First-principles data

Crystal	Space group	Case	Theory	Result
ScTiN2	P4/mmm, no. 123	-	r²SCAN	average volume per atom 10.3 Å3/atom
cadmium diarsenide (CdAs2)	I4_122, no. 98	temperature: 300	self-consistent phonons (a learned potential corrected by r2SCAN+rVV10, on DFT's structure as the potential relaxed it when warm)	minimum static SCPH frequency in the supercell at 300 K with a machine-learned potential corrected to r2SCAN 25 cm^-1; static ω of the softest cell-doubling phonon (T = 300 K, SCPH, r²SCAN-corrected ML potential) 25 cm^-1; lowest static optical phonon frequency at Γ (SCPH, r²SCAN-corrected potential, 300 K) 48 cm^-1; lowest optical phonon frequency at q = 0 in the static limit, if the mode is polar, at 300 K from SCPH with a machine-learned potential corrected to r2SCAN 48 cm^-1; SCPH anharmonicity parameter σ at T = 300 K with an interatomic potential corrected to the r2SCAN+rVV10 level 0.22; equilibrium volume at 300 K (SCPH, r2SCAN-corrected MLIP) 25.08 Å3/atom